Simulation summary

We ran MACE-MPA-0 (machine-learned potential) on the (001) surface of ZnSnSb2 (P-4m2) (9.4 Å film) and found that its γ_surf is 0.1 J m-2.
When a nanosheet of Sn2MoS6 (C2/m, No. 12) (1-layer-thick film) is calculated with vdW-DF, the cleavage energy Ecl is 0.3 J m-2.
When IrSbS (Pmn21) is calculated with HSE06, the calculated band gap is 1.3 eV.
When the neutral Zr vacancy (site 2 of 2) in ordered Hf0.25Zr0.5Ti0.25O2 (Pm, No. 6) (24-atom host supercell) is calculated with mBJ (remark: doubtful), the calculated widest DOS gap near the Fermi level EF is 1.157 eV.
When the neutral Sb vacancy in GaBAsSb (R3m, No. 160) (28-atom supercell, referenced to the pure elements) is calculated with PBEsol, the formation energy E_f is 3.9 eV.
We ran PBE on a (010)-oriented surface of GaTaO4 (gallium tantalate) (Pmc2_1, No. 26) (15.0 Å slab) and found that its γ_surf is 0.3 J m-2.
When the Al2NP (11-20) surface (R3m, No. 160) (8.6 Å slab) is calculated with r²SCAN, the ionisation energy is 5.2 eV.
When a substitutional Sb impurity at the Te site (site 2 of 3) in ordered GaTe0.75Se0.25 (P3m1, No. 156) (1 out of 12) is calculated with LDA (remark: doubtful), the total spin moment ms of the cell is 0.000 μ_B and the maximum atom-resolved spin moment is 0.000 μ_B.
When a substitutional Mn impurity at the Co site in Al4Co (R-3m, No. 166) (x_Mn = 14.3%) is calculated with PBE, the N(E) within ~0.4 eV of EF is 0.537 states/eV per atom, the spin polarization near EF is -15.40 %, the total spin moment ms of the cell is 6.09 μ_B and the maximum atom-resolved spin moment is 2.838 μ_B.
When neutral As on the Ga site in ordered Ga0.5Al0.5As0.5Sb0.5 (R3m, No. 160) (28-atom supercell, +0.8% in-plane biaxial strain, (0001)-oriented in the ordered crystal's frame) is calculated with r²SCAN, the maximum atom-resolved spin moment is 0.000 μ_B.
When a nanosheet of InSb3Se3S3 is calculated with LAK (remark: doubtful), the ionisation energy is 5.3 eV.
We ran PET-MAD-S 1.6 (machine-learned potential) on the GaIn2As2Sb (010) surface (Imm2, No. 44) (19.3 Å slab) and found that its γ_surf is 0.6 J m-2.